Simulation summary

Calculations on an ordered monolayer of the sulfonic acid C18H38O3S (R-SO3H → RSO3* + H*, R = octadecyl, H* on a surface anion) on rutile SnO2, clean (110) surface (3.11 molecules per nm², 2 per cell) with BEEF-vdW on rev-vdW-DF2 geometries (remark: this kind of calculation missed its lab check; sensitive to the slab's thickness; such changes were mostly too negative) yield a coating-induced work function change Δφ from the vacuum level shift under flat-band conditions of -1.19 eV. Calculations on an ordered monolayer of the silanetriol C6H8O3Si (O-H* + R-Si(OH)3 → O-Si(OH)2R* + H2O, R = phenyl) on hydroxylated monoclinic-phase ZrO2 (-111), bridging OH density 4.5 per nm² (2.25 molecules per nm², 1 per cell) with r2SCAN+rVV10 on rev-vdW-DF2 geometries (remark: this kind of calculation missed its lab check; such changes were mostly too negative; the silanes aren't cross-linked; protons moved, so the layer isn't quite the equation's product; includes a rearrangement of the surface) yield a coating-induced work function change Δφ from the vacuum level shift under flat-band conditions of -0.59 eV. Calculations on an ordered monolayer of the thiol C12H23F3S (R-SH → RS* + ½ H2, R = 12,12,12-trifluorododecyl) on bare (110)-oriented tantalum surface (4.35 molecules per nm², 1 per cell) with BEEF-vdW on rev-vdW-DF2 geometries (remark: this kind of calculation missed its lab check; such changes were mostly too negative) yield a coating-induced work function change of -1.03 eV. Calculations on an ordered monolayer of the amine C6H7N (R-NH2 → RNH2*, R = phenyl) on pristine (10-10) surface of wurtzite ZnO (2.39 molecules per nm², 2 per cell) with rev-vdW-DF2 (remark: this kind of calculation missed its lab check; such changes were mostly too negative) yield a coating-induced work function change Δφ from the vacuum level shift under flat-band conditions of -1.56 eV. With r2SCAN+rVV10 on rev-vdW-DF2 geometries, we obtain for an ordered monolayer of the phosphonic acid C6H6F9O3P (R-PO(OH)2 → RPO3H* + ½ H2, R = 1H,1H,2H,2H-perfluorohexyl) on bare (111)-oriented gold surface (2.75 molecules per nm², 1 per cell) (remark: this kind of calculation missed its lab check; such changes were mostly too negative; without the herringbone reconstruction) a coating-induced work function change of 0.87 eV. With rev-vdW-DF2, we obtain for an ordered monolayer of the alkene C8H3F5 (Si-H* + R-CH=CH2 → Si-CH2CH2R*, R = pentafluorophenyl) on Si(111), with one H on each top Si atom (3.13 molecules per nm², 2 per cell) (remark: this kind of calculation missed its lab check; such changes were mostly too negative) a coating-induced work function change Δφ from the vacuum level shift under flat-band conditions of 0.91 eV. With BEEF-vdW on rev-vdW-DF2 geometries, we obtain for an ordered monolayer of the alkyne C14H26 (R-C≡CH → RCC* + ½ H2, R = dodecyl) on clean NiAl(110) surface (4.33 molecules per nm², 1 per cell) (remark: this kind of calculation missed its lab check; such changes were mostly too negative) a coating-induced work function change of -1.31 eV. Calculations on an ordered monolayer of the amine C12H27N (R-NH2 → RNH2*, R = dodecyl) on bare (111)-oriented aluminum surface (3.63 molecules per nm², 1 per cell) with rev-vdW-DF2 (remark: this kind of calculation missed its lab check; such changes were mostly too negative; a thicker slab binds a little more weakly) yield a coating-induced work function change of -2.37 eV. With BEEF-vdW on rev-vdW-DF2 geometries, we obtain for an ordered monolayer of the sulfonic acid C18H38O3S (R-SO3H → RSO3* + ½ H2, R = octadecyl) on bare (111)-oriented rhodium surface (4.6 molecules per nm², 2 per cell) (remark: this kind of calculation missed its lab check; such changes were mostly too negative) a coating-induced work function change of -1.15 eV. Calculations on an ordered monolayer of the alcohol C10H5F17O (R-OH → RO* + H*, R = 1H,1H,2H,2H-perfluorodecyl, H* on a surface anion) on clean GaN(10-10) surface (2.03 molecules per nm², 1 per cell) with BEEF-vdW on rev-vdW-DF2 geometries (remark: this kind of calculation missed its lab check; such changes were mostly too negative) yield a coating-induced work function change Δφ from the vacuum level shift under flat-band conditions of 0.10 eV. Calculations on an ordered monolayer of the carboxylic acid C11H5F17O2 (R-COOH → RCOO* + ½ H2, R = 1H,1H,2H,2H-perfluorodecyl) on clean RuAl(110) surface (3.19 molecules per nm², 2 per cell) with rev-vdW-DF2 (remark: this kind of calculation missed its lab check; r2SCAN+rVV10's magnetism here may be an artefact; such changes were mostly too negative) yield a coating-induced work function change of 0.89 eV. With BEEF-vdW on rev-vdW-DF2 geometries, we obtain for an ordered monolayer of the sulfonic acid C12H26O3S (R-SO3H → RSO3* + ½ H2, R = dodecyl) on bare (100)-oriented copper surface (5.26 molecules per nm², 2 per cell) (remark: this kind of calculation missed its lab check; such changes were mostly too negative) a coating-induced work function change of -0.39 eV. With rev-vdW-DF2, we obtain for an ordered monolayer of the carboxylic acid C12H22O2 (R-COOH → RCOO* + H*, R = undec-10-enyl, H* on a surface anion) on clean AlN(10-10) surface (3.24 molecules per nm², 1 per cell) (remark: this kind of calculation missed its lab check; such changes were mostly too negative) a coating-induced work function change Δφ from the vacuum level shift under flat-band conditions of -1.27 eV. Calculations on an ordered monolayer of the sulfonic acid C4H10O3S (R-SO3H → RSO3* + H*, R = butyl, H* on a surface anion) on clean RuO2(110) surface (2.55 molecules per nm², 1 per cell) with r2SCAN+rVV10 on rev-vdW-DF2 geometries (remark: this kind of calculation missed its lab check; r2SCAN+rVV10's magnetism here may be an artefact; such changes were mostly too negative; without spin, though the layer may be magnetic) yield a coating-induced work function change of -0.15 eV. With rev-vdW-DF2, we obtain for an ordered monolayer of the sulfonic acid C8H18O3S (R-SO3H → RSO3* + H*, R = octyl, H* on a surface anion) on bare rutile GeO2(110) (2.8 molecules per nm², 1 per cell) (remark: this kind of calculation missed its lab check; sensitive to the slab's thickness; such changes were mostly too negative) a coating-induced work function change Δφ from the vacuum level shift under flat-band conditions of -1.87 eV. Calculations on an ordered monolayer of the thiol C18H38S (R-SH → RS* + ½ H2, R = octadecyl) on bare (0001)-oriented rhenium surface (5.08 molecules per nm², 1 per cell) with r2SCAN+rVV10 on rev-vdW-DF2 geometries (remark: this kind of calculation missed its lab check; such changes were mostly too negative) yield a coating-induced work function change of -1.84 eV.